First-principles data

Q: What does r²SCAN give for rhombohedral Ca₃SF₃ in R3̄, rhombohedral (at 600 K)?
A: The phonon thermal conductivity in the a direction inside one 100 nm grain is 1.9 W/m·K, the phonon thermal conductivity in the b direction inside one 100 nm grain is 1.9 W/m·K and the single-grain lattice thermal conductivity κ_l (c axis, 100 nm grain) is 2.2 W/m·K.